K₃NiO₂ in #136 by r²SCAN -> electron effective mass m* 6.50 m₀
Ca₃Fe₄P₄ in #217 by r²SCAN -> electron effective mass m* 1.80 m₀
Pb₃EuI₈ in #166 by r2SCAN+rVV10 -> electron effective mass m* 0.42 m₀
Rb2CePd3F12 in R-3m by r²SCAN -> electron effective mass m* 22.00 m₀
Ca5Ge3O11 in P-1 by r²SCAN -> electron effective mass m* 0.49 m₀
alpha-salt of tartar by r²SCAN -> electron effective mass m* 0.61 m₀
Mn₃PdO₈ in #166 by r2SCAN+U+rVV10 -> electron effective mass m* 1.10 m₀
Sr3Sn2VO9 in C2/m by r2SCAN+U -> electron effective mass m* 4.90 m₀
CuCr4VSe8 in F-43m by r²SCAN -> electron effective mass m* 1.70 m₀
LaPN₂ in #15 by r²SCAN -> electron effective mass m* 0.75 m₀
HgCrTeO₆ in #15 by r²SCAN -> electron effective mass m* 13.00 m₀
Cs₃RuO₃ in #63 by r2SCAN+rVV10 -> electron effective mass m* 11.00 m₀
ordered Rb₀.₅Na₀.₅InBr₄ in #119 by r2SCAN+rVV10 -> electron effective mass m* 0.43 m₀
NiGeS3 in C2/m by r2SCAN+rVV10 -> electron effective mass m* 0.70 m₀
RbKGeBr₄ in #107 by r2SCAN+rVV10 -> electron effective mass m* 0.24 m₀
NaH₂PO₂ in #12 by r2SCAN+rVV10 -> electron effective mass m* 1.10 m₀
Na₃Tl₃CaBr₈ in #166 by r2SCAN+rVV10 -> electron effective mass m* 0.57 m₀
RaCd₂Sb₂ in #164 by r2SCAN+rVV10 -> electron effective mass m* 0.11 m₀
NaLi₄AuO₄ in #12 by r²SCAN -> electron effective mass m* 1.20 m₀
Ca₂AlTiSi₂O₉F in #2 by r²SCAN -> electron effective mass m* 2.20 m₀
SnSe₅ in #12 by r2SCAN+rVV10 -> electron effective mass m* 0.31 m₀
Sr₃CdBr₆Cl₂ in #12 by r2SCAN+rVV10 -> electron effective mass m* 0.51 m₀
TlTbP₂Se₆ in #4 by r2SCAN+rVV10 -> electron effective mass m* 1.40 m₀
thallium monoiodide (TlI) in #63 by r2SCAN+rVV10 -> electron effective mass m* 0.28 m₀